Simulation summary

compound  symmetry  system  functional  result
Ta<sub>5</sub>Ga<sub>2</sub>Sn(1 1 0) surface  Fmmm, No. 69  -  r2SCAN  electron work function 3.73 eV
AuScSe2  R-3m  (01-18) surface  r2SCAN+rVV10  surface energy σ 0.57 J m-2
Ta<sub>2</sub>Se  P4/ncc, No. 130  -  r2SCAN+D4  ρ 12.31 g/cc; decomposition energy (negative if stable) 11 meV atom⁻¹; DOS at E<sub>F</sub> 0.74 per eV per atom
SrTcO<sub>3</sub>(0 0 1) surface  Pnma, No. 62  -  r2SCAN  surface energy σ 1.57 J m-2
Co<sub>2</sub>GaGe(1 0 -2) surface  P2<sub>1</sub>, No. 4  -  RPBE  E<sub>ad</sub> of H using RPBE -0.41 eV
WIr(1 0 0) surface  Pmma, No. 51  -  r2SCAN  adsorption energy of intact H<sub>2</sub>O (r²SCAN) -0.76 eV
Ge3Ta4O16  I-43m  -  a learned potential, on a structure that the potential relaxed and DFT didn't  volume of the MLFF-optimized structure without DFT optimization 12.12 Å³/atom; MLFF formation energy E<sub>form</sub> of the MLFF-optimised structure without DFT re-optimisation -2.605 eV per atom; ΔE<sub>MLIP</sub> vs. competing phases (MLIP-relaxed, not DFT-relaxed) 59 meV atom⁻¹
MnTi<sub>2</sub>O<sub>5</sub>  Pbam, No. 55  -  r2SCAN  heat of formation -2.92 eV per atom